Calculated properties

Q: What does RPBE//rev-vdW-DF2 give for SiH2Cl2 adsorbed on Si-terminated TaSi2(10-12) precovered with 15.7 F per nm² (1.53 nm² cell) (remark: the same calculation in rev-vdW-DF2 missed its lab check on clean surfaces; the surface itself rearranges; the layer rearranges into a lower form than its reference; it may split as it lands; the search may have missed a lower arrangement of the layer; may include a further rebuilding of the surface)?
A: The binding energy to the surface (negative if bound) is 0.17 eV.

Q: What does r2SCAN+rVV10//rev-vdW-DF2 give for adsorbed SiH₃N(CH₃)₂ on the mixed Ni/Si-terminated (111) surface of NiSi with an ethylcyclopentadienyl (EtCp) precoverage of 1.9 per nm² (A = 1.54 nm²) (remark: the same calculation in rev-vdW-DF2 missed its lab check on clean surfaces)?
A: The binding energy to the surface (negative if bound) is -0.89 eV.